Simulation summary

Ca2PtZn (010) in Amm2, 4.2 Å thick layer by PBEsol → WF 2.66 eV